r2SCAN meta-GGA run on orthorhombic Ti5NbIn6 (space group Immm, no. 71) finished: ρ × λ (worst axis) = 61.3 ×10⁻¹⁶ Ω m²
r2SCAN meta-GGA run on Sr4Rh3Zn (space group Pmm2) finished: ρ × λ (worst axis) = 101 ×10⁻¹⁶ Ω m²
r2SCAN meta-GGA run on orthorhombic CrFeRu2 (space group Amm2, no. 38) finished: ρ × λ (worst axis) = 24.1 ×10⁻¹⁶ Ω m²
r2SCAN meta-GGA run on orthorhombic NiPt2Zn (space group Pmmm, no. 47) finished: ρ × λ (worst axis) = 18.1 ×10⁻¹⁶ Ω m²
r2SCAN meta-GGA run on tetragonal Zr6Sn2O (space group P4/mnc, no. 128) finished: ρ × λ (worst axis) = 28.8 ×10⁻¹⁶ Ω m²
r2SCAN meta-GGA run on tetragonal YPt4In6 (space group I-42m, no. 121) finished: ρ × λ (worst axis) = 46.1 ×10⁻¹⁶ Ω m²
r2SCAN meta-GGA run on CrB-type ThCo finished: ρ × λ (worst axis) = 18.4 ×10⁻¹⁶ Ω m²
r2SCAN meta-GGA run on monoclinic Sr2Cu2Ga (space group C2/c, no. 15) finished: ρ × λ (worst axis) = 36.3 ×10⁻¹⁶ Ω m²
r2SCAN meta-GGA run on LaCoGe2 (space group Cmmm) finished: ρ × λ (worst axis) = 90.7 ×10⁻¹⁶ Ω m²
r2SCAN meta-GGA run on tetragonal Zr3MoRh2 (space group P4/mmm, no. 123) finished: ρ × λ (worst axis) = 18.6 ×10⁻¹⁶ Ω m²
r2SCAN meta-GGA run on monoclinic Mg4SnBi (space group C2/m, no. 12) finished: ρ × λ (worst axis) = 32.9 ×10⁻¹⁶ Ω m²
r2SCAN meta-GGA run on orthorhombic La4Au3Sn (space group Pmm2, no. 25) finished: ρ × λ (worst axis) = 50.1 ×10⁻¹⁶ Ω m², transport spin polarisation = -6 %
r2SCAN meta-GGA run on monoclinic MgFeW2N4 (space group P2_1/m, no. 11) finished: ρ × λ (worst axis) = 700 ×10⁻¹⁶ Ω m², transport spin polarisation = -58 %
r2SCAN meta-GGA run on hexagonal Fe3Si (space group P6_3/mmc, no. 194) finished: ρ × λ (worst axis) = 14.4 ×10⁻¹⁶ Ω m², transport spin polarisation = 70 %
r2SCAN meta-GGA run on trigonal Pt2InS3 (space group P-3m1, no. 164) finished: ρ × λ (worst axis) = 42.6 ×10⁻¹⁶ Ω m²
r2SCAN+rVV10 run on LiTl3Sb2Se6 (space group C2/m) finished: ρ × λ (worst axis) = 42.4 ×10⁻¹⁶ Ω m²